Calculated properties

r2SCAN molecular dynamics predicts that one impact of a neutral 50 eV Ar atom on fluorinated monoclinic HfO2(-111), with 18.3 F per nm², after adding 6.1 HF per nm² (normal incidence, aimed 0.1 Å from the highest Hf atom, on a line passing 1.11 Å from F 1.6 Å above the top and 1.72 Å from F 1.2 Å above the top, slab at 0 K, depth measured below the host's highest atom, negative above it) (remark: one trajectory, not a mean) has a projectile–nearest-atom separation at 0.8 fs of 3.22 Å, a projectile–nearest-atom separation at 5 fs of 2.62 Å, a projectile–nearest-atom separation at 9.2 fs of 2.06 Å, a projectile–nearest-atom separation at 13.6 fs of 1.64 Å, a projectile–nearest-atom separation at 18.5 fs of 1.67 Å and a projectile–nearest-atom separation at 25.2 fs of 1.55 Å. HSE06 on r2SCAN geometries gives a Ga atom (bonded to 5 O; 2.79 Å from the defect) at an O vacancy with one H 2.7 Å away (charge -1; as H on metal; the missing O was bonded to 1 In and 2 Ga; the metals nearest to the vacant site are Ga at 0.8 Å, In at 2.3 Å, Ga at 2.8 Å, Ga at 3.2 Å and Ga at 3.5 Å) in amorphous ternary oxide containing indium and gallium in a mole ratio of 1 to 2 (remark: such values missed their lab check; a learned potential made the glass; metals trap two of the electrons, and in HSE06 such forms are almost never as stable as charge +1) a ⁷¹Ga NMR quadrupolar coupling parameter C_Q of 9.0 MHz. r2SCAN+rVV10 gives the reaction Pd(PEt3)* + 2 Cl* → Pd vacancy + PdCl2(PEt3)(g) at a top Pd atom (originally bonded to 4 Cl) on alpha-PdCl2(110) (periodic surface cell, 1.55 nm² in area) (remark: not checked against measurements) an etch product desorption energy of 3.49 eV. DFT (r2SCAN) predicts that an ordered alloy with Fe on 1 of 8 Ti sites in TiN in Fm-3m (neutral Ti7FeN8 cell of symmetry Fm-3m, in tension along [100], other stresses relaxed) has a lateral strain normal to both the tensile axis and [010] at 1% elongation of -0.2 %, a lateral strain normal to both the tensile axis and [010] at 2.5% elongation of -0.5 %, a lateral strain normal to both the tensile axis and [010] at 5% elongation of -0.9 %, a lateral strain normal to both the tensile axis and [010] at 7.5% elongation of -1.3 %, a lateral strain normal to both the tensile axis and [010] at 10% elongation of -1.6 % and a lateral strain normal to both the tensile axis and [010] at 12.5% elongation of -1.9 %. r2SCAN-D4/SMD//B3LYP-D4 with no outer waters gives the aqueous conversion of [B(H3SiO4)2(OH)] (trigonal planar, singlet, ligand bound by 2 O, protonated at O ×6) to [B(H3SiO4)2(OH)(H2O)] (tetrahedral, singlet, ligand bound by 2 O, protonated at O ×6) (balanced by liquid water; ligand, in any protonation state: silicate) (remark: not checked against measurements) a standard ΔG at 25 °C of 24.5 kJ mol⁻¹. optB88-vdW on rev-vdW-DF2 geometries gives an ordered monolayer of the carboxylic acid C19H38O2 (R-COOH → RCOO* + ½ H2, R = octadecyl) on pristine Co(0001) (Γ = 5.44 molecules nm⁻², 2/cell) (remark: this kind of calculation missed its lab check; such changes were mostly too negative; noisy by about 0.05 eV) a Φ_coated − Φ_uncoated of -1.50 eV. RPBE//rev-vdW-DF2 gives SiH3N(CH3)2* dissociation to SiH2N(CH3)2* and H* on the Co/Si-terminated CoSi(100) surface at a preadsorbed Co coverage of 20.5 nm⁻² (slab area 1.17 × 10⁻¹⁴ cm² per cell) (remark: a reactant or product has no intact minimum) an Ea,app (from the gas-phase reactant) of -0.90 eV and a ΔΔE_TS (covered − clean, each vs. gas phase) of -0.18 eV. DD-r2SCAN gives a complex of a C dopant on an O site and a Nb dopant on a Zr site (C_{O}–Nb_{Zr}) in m-ZrO2 (energetically preferred configuration in each charge state) (remark: not checked against measurements) a defect relaxation volume in charge state +3 at EF = E_VBM of -0.4 Å3, a relaxation volume ΔV_rel of the +3 charge state, Fermi energy at the conduction band edge of 0.5 Å3, a biaxial strain coefficient of the formation energy ((001) plane, tensile strain positive) in charge state +3, Fermi energy at the valence-band maximum of 33 meV/% and a first derivative of the defect formation energy with respect to tensile strain, [100] uniaxial stress, q = +3, Fermi level pinned at the top of the valence band of 45 meV/%. LAK on r2SCAN geometries gives an H atom (of a hydroxyl; nearest O at 0.968 and 2.43 Å; its O has Ga at 1.94 Å (which has 5 O), In at 2.36 Å (6 O)) at interstitial H (charge -1; as a hydroxyl; nearest metals Ga at 2.4 Å, Ga at 2.7 Å, In at 2.8 Å, In at 3.0 Å and Ga at 3.1 Å) in a-In–Ga–Zn–O with cation ratio In:Ga:Zn = 1:4:1 (remark: such values missed their lab check, which had only other elements; a learned potential made the glass; metals trap two of the electrons, and in HSE06 such forms are almost never as stable as charge +1) a C_Q(²H) of 0.295 MHz and an asymmetry parameter of the nuclear quadrupole interaction of 0.07. HSE06 on r2SCAN geometries predicts that an O atom (bonded to 1 In and 2 Ga; 3.54 Å from the defect) at interstitial H (charge -1; as a hydroxyl; nearest metals Ga at 2.3 Å, Zn at 2.6 Å, In at 2.7 Å, Ga at 2.7 Å and Ga at 3.0 Å) in amorphous In-Ga-Zn oxide (In:Ga:Zn = 3:2:1) (remark: such values missed their lab check; a learned potential made the glass; it may ionize in a larger cell; metals trap two of the electrons, and in HSE06 such forms are almost never as stable as charge +1) has a C_Q(¹⁷O) of 5.62 MHz. RPBE//r2SCAN+rVV10 gives the reaction CoCp(CO)2 → Co(C5H5)(CO)* + CO (neutral ligand's displacement) on α-phase Al2O3(0001) surface after hydroxylation, with an areal density of bridging OH of 15.3 nm⁻² (slab model with a 1.37 nm² lateral cell) (remark: not checked against measurements; a spin crossing wasn't calculated) an overall energy barrier including desorption (largest rise from any state to a later one) of 2.36 eV. binary-encounter-Bethe (BEB) theory on Hartree-Fock orbitals with an ωB97M-V threshold predicts that gaseous NbO(OH)(OiPr)2 (name: hydroxodiisopropoxooxoniobium) (remark: not checked against measurements) has a total electron impact ionisation cross-section at 12 eV of 0.183 Å², a total electron impact ionisation cross-section at 15 eV of 1.47 Å², a total electron impact ionisation cross-section at 20 eV of 6.36 Å², a total electron impact ionisation cross-section at 30 eV of 14.4 Å², a total electron impact ionisation cross-section at 50 eV of 21.9 Å² and a total electron impact ionisation cross-section at 70 eV of 24.3 Å². DD-PBE0 on HSE06 geometries gives Pt on Si's site next to Sb on Si's site in diamond cubic Si in Fd-3m (charge 0, spin 1/2, about Cs symmetry, nucleus: Pt with 3 Si at 2.30 to 2.33 Å and 1 Sb at 2.55 Å, part of the defect and with the most spin) (remark: transition-metal guests' couplings missed their lab check; much of the isotropic part may be the PAW potential's error; the orbital term is left out, and may be large) a ¹⁹⁵Pt isotropic hyperfine constant of -223 MHz. B3LYP-D4/C-PCM with no outer waters predicts that [RuO2(C2O4)(H2O)] (solvent: water) (trigonal bipyramidal, triplet, ligand bound by 2 carboxyl O; ligand, in any protonation state: oxalate) has a r(O–H) for the most positive H of 0.976 Å, a ZPE of 153.8 kJ mol⁻¹ and a coordination number of ruthenium of 5. vdW-DF2 gives PH3 adsorbed on bare TiC(100) (coverage 0.82 per nm², intact) (remark: at best metastable, as a reacted form is lower in r2SCAN+rVV10) a shortest P_ads–Ti_surf bond distance of 2.76 Å. DD-r2SCAN predicts that a complex of a C dopant on an O site and a Sn dopant on a Si site (C_{O}–Sn_{Si}) in low quartz (SiO2) (energetically preferred configuration in each charge state) (remark: the supercell may bias an open shell's anisotropy; not checked against measurements) has a biaxial strain coefficient of the formation energy ((001) plane, tensile strain positive) in charge state -1, Fermi energy at the valence-band maximum of -111 meV/%, a strain sensitivity of the defect formation energy under [100] uniaxial tensile stress, signed minimum over orientations (q = -1, Fermi level at VBM) of -86 meV/% and a maximum strain derivative of the defect formation energy over orientations, uniaxial tension along [100], charge state -1, Fermi level at the VBM of -14 meV/%. rev-vdW-DF2 gives the reaction Mo((CH3)3CN)(N(CH3)2)* → Mo((CH3)3CN)* + N(CH3)2* on Mo/Si-terminated tetragonal MoSi2(110) (remark: this method puts whole depositions too far uphill) a reaction energy with each species adsorbed separately of 1.17 eV. RPBE//r2SCAN+rVV10 predicts that the etch step *Ga + *NH2 + HI(g) → *Ga-I + NH3(g) (HI turning NH2 into NH3) on GaN(10-10) with each topmost Ga capped by one NH2 and each topmost N by one H (simulation box with 0.99 nm² in-plane area) (remark: not checked against measurements) has a ΔE (separated reactants → separated products) of -0.85 eV and a net energy change from separated reactants to separated products at the best site located of -0.93 eV. DFT (r2SCAN) predicts that Ag-for-Rh substitution at the Σ5 (310)[001] symmetric tilt grain boundary in RhAl of CsCl type (solute at its minimum-energy site, area per solute 0.84 nm²) has a nearest Al neighbour distance from the Ag solute of 2.59 Å, a nearest Rh neighbour distance from the Ag solute of 2.59 Å and a Voronoi volume of the Ag solute of 15.5 Å3. DD-PBE0 on HSE06 geometries predicts that a complex of an Al dopant on a Zr site and a W dopant on a Hf site (Al_{Zr}–W_{Hf}) in hafnium zirconium oxide HfZrO4 in Pc (polar orthorhombic phase, Hf and Zr in alternate (001) planes, charge -3, spin 1, about C1 symmetry, nucleus: Zr with 7 O at 2.04 to 2.29 Å, 3.44 Å from the atom with the most spin) has a spin density integrated over the atom's Voronoi cell of 0.011 electrons. DFT (r2SCAN) predicts that a free-standing 0.7 nm thick (112) film of Al3Hf in I4/mmm (D022 structure, 3 atomic layers) has a separation of atomic planes 1 and 2 from the top after relaxation of 2.329 Å and a separation of atomic planes 2 and 3 from the top after relaxation of 2.329 Å. CCSD(T)//ωB97X-D3(BJ) predicts that the gas-phase ion-pair formation e⁻ + IrCp(N2) → Ir(N2)⁺ + Cp⁻ + e⁻ (remark: not checked against measurements) has a 0 K thermochemical threshold energy of 10.06 eV. optB88-vdW//rev-vdW-DF2 predicts that the reaction Ir(EtCp)(cod)* → Ir(cyclo[C(CHCH3)CHCHCHCH])(cod)* + H* on Ir(111) precovered with 5.6 CO per nm² (1.61 nm² cell, cod: 1,5-cyclooctadiene) (remark: the same calculation in rev-vdW-DF2 missed its lab check on clean surfaces' barriers; the barrier may be too high, as the path starts above the reactants' lowest state; any barrier to entering the layer is left out; only an estimate, as no saddle converged) has an Ea,app (from the gas-phase reactant) of -0.51 eV. harmonic transition-state theory on optB88-vdW//rev-vdW-DF2 predicts that H elimination from adsorbed SiH4 to adsorbed SiH3 on Si-terminated IrSi(011) (lattice axes b < a < c) carrying 7.6 preadsorbed Si/nm² (slab area 1.57 × 10⁻¹⁴ cm² per cell) (remark: the same calculation in rev-vdW-DF2 missed its lab check on clean surfaces' barriers) has a log10(kf/s⁻¹) at 200 °C of 8.5, a log10(kf/s⁻¹) at 300 °C of 9.0, a log10(kf/s⁻¹) at 400 °C of 9.3, a common logarithm of the rate constant of the back reaction in s⁻¹ per site, at 300 °C and unit coverages of 2.6 and a common logarithm of the reaction probability per molecule striking the surface from the gas at 300 °C of -2.0. rev-vdW-DF2 gives the reaction CO2* → CO* + O* on Si-terminated tetragonal WSi2(112) precovered with 12.9 O per nm² (1.24 nm² cell) (remark: this method missed its lab check on clean surfaces' barriers; the surface itself rearranges; the layer rearranges into a higher form than its reference, and a lower one may exist; may include a further rebuilding of the surface) an activation energy (Ea) relative to the adsorbed reactant state of 1.28 eV, a reverse activation barrier from the separately adsorbed products of 1.82 eV, an Ea,app (from the gas-phase reactant) of 0.50 eV and a ΔΔE_TS (covered − clean, each vs. gas phase) of 0.80 eV. B3LYP-D4/C-PCM predicts that the first intermediate in the aqueous cleavage of the Si-Si bond of Si(OH)3-SiH2CH3 (a cluster model of carbon-doped silicon) by F⁻ (3 further explicit waters, etchant at 1 mol/L, associative path; at this point: adduct) has a d(Si–Si) for the bond to the leaving group of 2.352 Å, a d(Si–F) of the new bond of 1.803 Å and an angle subtended at the central atom by the added group and the leaving group of 86 °. DFT (r2SCAN) gives an O atom (bonded to 4 In; 3.59 Å from the defect) at an O vacancy (charge +2; the missing O was bonded to 3 In and 1 Ga; nearest metals Ga at 2.0 Å, In at 2.3 Å, In at 2.7 Å, In at 2.8 Å and In at 3.1 Å) in amorphous ternary oxide containing indium and gallium in a mole ratio of 3 to 1 (remark: such values missed their lab check; a learned potential made the glass) a C_Q(¹⁷O) of 2.18 MHz and an asymmetry parameter of the nuclear quadrupole interaction of 0.88. r2SCAN+rVV10 with HSE06 band edges predicts that I on Sb's site in GaAlSb2 in P-4m2 (an ordered alloy) (remark: a further charge may be stable) has a highest stable charge state of 2 e and a lowest stable defect charge state of 0.00 e. PBEsol on HSE06 geometries predicts that a complex of a C dopant on a Si site and a Hf dopant on a Si site (C_{Si}–Hf_{Si}) in beta-Si3N4 (charge +1, spin 1/2, about C1 symmetry, nucleus: Hf with 5 N at 1.99 to 2.78 Å, part of the defect, 3.22 Å from the atom with the most spin) (remark: the isotropic part lacks core polarization) has an isotropic hyperfine coupling constant of ¹⁷⁷Hf of -6.35 MHz and a ¹⁷⁷Hf anisotropic hyperfine parameter b (A∥ = a + 2b) of -0.24 MHz. DFT (r2SCAN) gives orthorhombic antipolar Hf0.25Zr0.75O2 (space group No. 61, Pbca) containing gallium on 6.25% of its cation sites and charge-balancing oxygen vacancies on 1.56% of its O sites (σ = 0, single SQS configuration, Zr23Hf7Ga2O63) (remark: not checked against measurements) a shortest pseudocubic lattice parameter of 5.028 Å, a bpc (apc ≤ bpc ≤ cpc) of 5.090 Å and a largest pseudocubic lattice parameter of 5.239 Å. harmonic transition-state theory on r2SCAN+rVV10//rev-vdW-DF2 gives the reaction Ti(CH3)Cl3* → Ti(CH3)Cl2* + Cl* on Al-terminated γ-TiAl(110) precovered with 8.8 Cl per nm² (slab area 1.37 × 10⁻¹⁴ cm² per cell) (remark: the same calculation in rev-vdW-DF2 missed its lab check on clean surfaces' barriers; the surface itself rearranges; the layer rearranges into a lower form than its reference; an adsorbed state may be short-lived; counts from the reactant's rearranged layer; the top may be too high, as its layer is in a higher form than the reactant's; the search may have missed a lower arrangement of the layer; may include a further rebuilding of the surface; the layer is metastable; only an estimate, as no saddle converged; the slab's lower magnetic state isn't used; may be too fast, as any rise to the separated fragments isn't counted) a log10(kf/s⁻¹) at 200 °C of -18.6, a log10(kf/s⁻¹) at 300 °C of -13.6 and a log10(kf/s⁻¹) at 400 °C of -10.1. DFT (r2SCAN) predicts that a Rh dopant on a Zn site (Rh_{Zn}) in magnesium zinc selenide MgZn3Se4 in P-43m (atomically ordered alloy) (remark: the spin is unsure) has a no. of unpaired e⁻ (charge +2) of 1, a no. of unpaired e⁻ (charge +1) of 2, a no. of unpaired e⁻ (charge 0) of 3, a no. of unpaired e⁻ (charge -1) of 2, an on-site magnetic moment of Rh in the +2 charge state, integrated over the PAW sphere of 0.57 Bohr magnetons and an on-site magnetic moment of Rh in the +1 charge state, integrated over the PAW sphere of 1.22 Bohr magnetons.